[HSE06] diamond cubic Si (Fd-3m), interstitial C next to interstitial O, charge +1, spin 1/2, about Cs symmetry, nucleus: Si with 4 Si at 2.32 to 2.36 Å, 3.38 Å from the atom with the most spin, mean of 2 alike (remark: sensitive to the k-mesh; rough, as it's sensitive to the k-mesh; the isotropic part lacks core polarization): eigenvalue of A(²⁹Si) closest to zero = -36.4 MHz, ²⁹Si A-tensor principal component of second-largest magnitude = -36.9 MHz, largest-magnitude principal value of the ²⁹Si hyperfine tensor = -53.8 MHz